Calculated properties

crystal & symmetry & system & method & remark & separation of the potassium–oxygen neighbours most extended by the load at 30% applied tensile strain [Å] & separation of the potassium–oxygen neighbours most extended by the load at 32.5% applied tensile strain [Å] & separation of the potassium–oxygen neighbours most extended by the load at 35% applied tensile strain [Å] & separation of the potassium–oxygen neighbours most extended by the load at 37.5% applied tensile strain [Å] & separation of the potassium–oxygen neighbours most extended by the load at 40% applied tensile strain [Å] & separation of the potassium–oxygen neighbours most extended by the load at 42.5% applied tensile strain [Å] \\
\hline
KTaO3 & Pm-3m & cubic perovskite structure, in tension along [111], other stresses relaxed & DFT (r2SCAN) & run without spin, though a magnetic state lies lower at the highest stress; past the first instability in r2SCAN & 3.366 & 3.416 & 3.466 & 3.517 & 3.569 & 3.620 \\